Relaxed structures from a DFT study of the gas-phase silylation TaI5 + Si2Cl6 → Ta(SiCl3)I4 + SiCl3I

They can include metastable forms and fragments. Learned potentials proposed many of the starting structures.

A free molecule (3 Cl, 4 I, 1 Si and 1 Ta atoms, singlet), relaxed in ωB97X-D3(BJ):
9
pbc="F F F"
Ta 0.766 0.541 0.641
Cl -1.757 -2.586 -0.335
Si -0.776 -0.874 -0.852
Cl -1.961 0.777 -0.301
Cl -0.739 -1.003 -2.887
I 1.368 1.547 -1.707
I -0.294 -1.036 2.453
I 0.203 2.803 1.816
I 3.191 -0.17 1.172
